DFT results

[r²SCAN+D3(BJ)-ATM] ordered H2Mg0.5Cd0.5O2 (P1): formation energy per atom = -1.52 eV/atom
[optB88-vdW] Rh2PdAl (I4/mmm) (remark: doubtful: it includes the strain energy of another functional's geometry): formation energy per atom = -0.42 eV/atom